First-principles data

crystal; symmetry; functional; remark; result
MoTa2Se3Te3; P3m1, #156; SCAN+rVV10; -; calculated band gap 0.0 eV
He; Fm-3m, #225; rVV10; doubtful: two programs disagree under rVV10; cell volume per atom 17 Å³ per atom
NaMgAsI6; P312, #149; AM05; doubtful: it includes the strain energy of another functional's geometry; formation enthalpy -0.9 eV/atom
NaLa2TlSe3S; Pm, #6; HSE; -; cell volume per atom 30 Å³ per atom